First-principles data

* Li2ZnSnS2Se2 in C2: PBEsol mean electronic relative permittivity 5.964, long-wavelength refractive index (mean over directions) 2.442
* TiTaAuC in R3m: HSE06 calculated band gap 0.00 eV
* BiSbSe2Te in P21/m: r²SCAN+rVV10 mean electron effective mass 0.15 electron masses
* WSTe in P-3m1, +0.8% biaxial strain in the (0001) plane: GAM calculated band gap 0.43 eV
* GdGeO in C2/m: HSE06 (remark: doubtful) mean electron effective mass 0.64 electron masses
* MnCd3O4 in Pmmm: PBEsol density of states within about 0.4 eV of the Fermi level 0.116 states/eV per atom, largest spin moment on one atom 4.120 μB
* Li2AlInSe4 in I-4: HISS calculated smallest direct gap 3.711 eV, hole mass (harmonic mean over directions) 0.639 m_e, shear modulus (Hill average) 18.39 GPa, Young's modulus (Hill average) 47.70 GPa, elastic constant C11 53.92 GPa, elastic constant C12 26.58 GPa
* MgSc3Mn2 in P4/mmm, on the lattice of MgSc3Ru2: WC density of states within about 0.2 eV of the Fermi level 1.238 states/eV per atom, spin polarisation near the Fermi level -60.08 %, largest spin moment on one atom 1.968 μB
* rock-salt CsBr in Fm-3m: LDA bulk modulus 17 GPa [measured: CsBr (cubic, Pm-3m): bulk modulus = 16 GPa (293 K, polycrystal average from single-crystal data)]
* BaMgCu in P4/nmm: HSE06 lowest optical phonon at the zone centre (negative if imaginary) 42.32 cm⁻¹
* InS in R-3m, +4.5% shear strain between [11-20] and [0001]: rVV10 energy relative to the unstrained cell 1.648 meV/atom, shear stress 0.419 GPa
* SrNiCuSi in P63mc: revTPSS calculated band gap 0.00 eV